Computed values

A Br atom (bonded to Hf, and to Co of the surface; one of 2 alike) of intact adsorbed HfBr4 on pristine cobalt (0001) substrate (coverage 1.19 per nm²) was studied in r2SCAN ΔSCF on r2SCAN+rVV10 geometries (remark: its lab check passed, but had no case like this), where its E<sub>B</sub>(Br 3d5/2) (E<sub>F</sub> = 0, calibrated to one experimental line) equals 68.98 eV.
A Br atom (in Br3Sn; bonded to Sn, and to Zn of the surface; one of 2 alike) of the adsorbed product of the step O-H* + SnBr4 → O-SnBr3* + HBr on hydroxyl-terminated wurtzite ZnO(0001) with bridging OH at a surface density of 5.6 nm⁻² (coverage 0.92 per nm²) was studied in r2SCAN ΔSCF on r2SCAN+rVV10 geometries (remark: its lab check passed, but had no case like this; the slab has an unscreened polarization field; the slab's own field lowers the top's lines by roughly 0.2 eV against the substrate's; the product may have lower forms), where its Br 3d5/2 core-level binding energy (CLBE, from the surface's pre-adsorption vacuum level, aligned to one measured peak) equals 72.16 eV.
A Br atom (bonded to Ti of the surface) of reacted SiBr4 (split into Br3Si (on Ti) and Br (on Ti)) on pristine TiN (100) facet (coverage 0.86 per nm²) was studied in RPBE ΔSCF on r2SCAN+rVV10 geometries (remark: its lab check passed, but had no case like this; other products may be lower), where its E<sub>B</sub>(Br 3d5/2) (E<sub>F</sub> = 0, calibrated to one experimental line) equals 68.35 eV.
Within r2SCAN ΔSCF on r2SCAN+rVV10 geometries, a Br atom (in Br3Ti; bonded to Ti) of reacted TiBr4 (split into Br3Ti (on Co and Si) and Br (on Co and Si)) on adsorbate-free CoSi<sub>2</sub>(111) cut to expose an intact Si-Co-Si sandwich layer (coverage 0.91 per nm²) (remark: its lab check passed, but had no case like this; other products may be lower) is found to have an E<sub>B</sub>(Br 3d5/2) (E<sub>F</sub> = 0, calibrated to one experimental line) of 68.04 eV.
A Br atom (bonded to Hf; Br-Hf 2.50 Å; one of 2 alike) of intact adsorbed HfBr4 on OSiMe3- and OH-terminated amorphous SiO<sub>2</sub> (2.1 and 2.1 per nm², respectively) (coverage 0.69 per nm²) was studied in PBEsol ΔSCF on r2SCAN+rVV10 geometries (remark: its lab check passed, but had no case like this; one small patch, and a learned potential made the glass; the surface is metastable, as it has a lower form), where its Br 3d5/2 core-level binding energy (CLBE, from the surface's pre-adsorption vacuum level, aligned to one measured peak) equals 73.75 eV.